r2SCAN+rVV10 run on PtI₃ (space group #15) finished: stiffness matrix element C46 = -2.6 GPa
DFT (r2SCAN) run on CoScTe (space group #216) finished: stiffness matrix element C11 = 241 GPa, stiffness matrix element C12 = 60.4 GPa, stiffness matrix element C44 = 64.7 GPa
r2SCAN+rVV10 run on Ag₂ZrTe₃ (space group #12) finished: stiffness matrix element C44 = 20.0 GPa, stiffness matrix element C55 = 21.0 GPa, stiffness matrix element C66 = 8.7 GPa, stiffness matrix element C15 = 5.1 GPa, stiffness matrix element C25 = 7.6 GPa, stiffness matrix element C35 = 7.3 GPa
r2SCAN+rVV10 run on BiSnSe3 (space group P21/m) finished: stiffness matrix element C44 = 17.1 GPa, stiffness matrix element C55 = 13.8 GPa, stiffness matrix element C66 = 9.5 GPa, stiffness matrix element C15 = 5.4 GPa, stiffness matrix element C25 = 2.4 GPa, stiffness matrix element C35 = 7.5 GPa
DFT (r2SCAN) run on WPdPt4 (space group Pmmm) finished: stiffness matrix element C11 = 459 GPa, stiffness matrix element C12 = 211 GPa, stiffness matrix element C13 = 152 GPa, stiffness matrix element C22 = 377 GPa, stiffness matrix element C23 = 223 GPa, stiffness matrix element C33 = 406 GPa
DFT (r2SCAN) run on Mg₄Pt₇Ge₆ (space group #229) finished: stiffness matrix element C11 = 233 GPa, stiffness matrix element C12 = 100 GPa, stiffness matrix element C44 = 65.1 GPa
DFT (r2SCAN) run on MgZrPd₂Cu₂Al₂ (space group #115) finished: stiffness matrix element C11 = 193 GPa, stiffness matrix element C12 = 74.8 GPa, stiffness matrix element C13 = 115 GPa, stiffness matrix element C33 = 164 GPa, stiffness matrix element C44 = 54.5 GPa, stiffness matrix element C66 = 23.8 GPa
DFT (r2SCAN) run on Zr₂AlSi₂ (space group #71) finished: stiffness matrix element C44 = 90.7 GPa, stiffness matrix element C55 = 119 GPa, stiffness matrix element C66 = 90.5 GPa